Simulation summary

With transition-state theory on HSE06-D3(BJ)//r2SCAN+rVV10, we obtain for the reaction Ru(EtCp)2 → Ru(EtCp)* + EtCp* (Ru(EtCp)2 = bis(ethylcyclopentadienyl)ruthenium) on m-HfO$_{2}$($\bar{1}$11) with surface hydroxyls present as bridging OH (2.3 nm⁻²) and terminal OH (2.3 nm⁻²) (1.31 nm² surface unit cell, gas-phase pressure of 10 Pa) (remark: r2SCAN+rVV10 missed its lab check on sticking probabilities; with estimated vibrations) a log10 of the rate constant of the reaction from the adsorbed state in s⁻¹ (250 °C) of -13.6.

With transition-state theory on r2SCAN+rVV10, we obtain for the reaction [C7H8N]* + MoCl5 → Cl* + [C7H8N]MoCl4* at a full inhibitor layer of p-toluidine (bound by toluidine → C7H8N* + ½ H2; 5.6 per nm²), less one molecule per cell, on bare TiN(100) slab (1.78 nm² surface unit cell, gas-phase pressure of 10 Pa) (remark: not checked against measurements; each molecule is taken to wait as the bound ion; from a constrained structure, not a true saddle; in the adsorbed product the ligand only bridges to the surface; the top may be a constrained point on the way into the layer; the top of the way in, as none of the reaction's own was located; with estimated vibrations) a log10 of the reverse rate constant in s⁻¹ (400 °C) of 1.8.

With optB88-vdW//r2SCAN+rVV10, we obtain for the reaction Si-H* + RuCp2 → Si-Ru(C5H5)* + CpH (RuCp2 = bis(cyclopentadienyl)ruthenium) on SiO$_{2}$(101) in the α-cristobalite phase functionalized with Si-H groups at 4.9 nm⁻² (cell footprint 1.63 nm²) (remark: r2SCAN+rVV10 missed its lab check on barriers) an activation barrier (from the adsorbed state) of 2.25 eV and a transition-state energy (relative to the separated reactants) of 1.65 eV.

With optB88-vdW//r2SCAN+rVV10, we obtain for the reaction C4H11O3Si* + H2 → Si(nBu)(OH)3 + H* at a full inhibitor layer of butyltrihydroxysilane (bound by Si(nBu)(OH)3 → SiC4H11O3* + ½ H2; 5.4 per nm²) on bare (111) face of copper (cell footprint 1.48 nm²) (remark: r2SCAN+rVV10 missed its lab check on layers' densities and losses; the reference surface relaxed to a lower form; the saddle may be that of another motion; the top comes before the co-reactant splits) a transition-state energy (relative to the separated reactants) of 1.24 eV and a largest barrier from a minimum on the path itself of 1.10 eV.